Simulation summary

1. amorphous N₅₅Si₄₅ (mass density 3.016 g cm⁻³): r2SCAN with HSE06's shift (remark: a learned potential made the glass; this method failed a lab check: refractive index) n (λ = 633 nm) 2.239
2. amorphous Al₂O₃–HfO₂–ZrO₂ (26.6 mol% Al₂O₃, 41.8 mol% HfO₂, 31.6 mol% ZrO₂): r2SCAN with HSE06's shift (remark: a learned potential made the glass) calculated Tauc optical gap 5.38 eV, n (λ = 633 nm) 1.973
3. amorphous Ge₄₇S₃₀Te₂₃: r2SCAN with HSE06's shift (remark: a learned potential made the glass; this method failed a lab check: Tauc gap, between like materials) calculated Tauc optical gap 0.605 eV
4. amorphous Ge₄₅Se₂₈S₁₉Sb₈: r2SCAN+rVV10 (remark: a learned potential made the glass) density (d) 4.555 g/cm3, Young modulus 33.2 GPa, mean coordination number 2.99, mean bond length ⟨d⟩ 2.474 Å, ΔE_form -0.110 eV atom⁻¹